Zr6Fe7(10-11) surface (No. 166), 12.7 Å film
functional: PET-OMat-S (machine-learned potential)
surface energy σ: 1.95 J m-2

Fe7Si(1 0 0) surface (No. 139), 3.9 Å film
functional: HISS
remark: doubtful: it includes the strain energy of another functional's geometry
surface energy σ: 1.86 J m-2

Hg4ZnSe4Te (Imm2), (010) surface, 8.7 Å film
functional: r2SCAN
surface energy σ: 0.20 J m-2

Cs2Al2P2S(0 1 0) surface (No. 12), 7.9 Å film
functional: r2SCAN+SOC
surface energy σ: 0.45 J m-2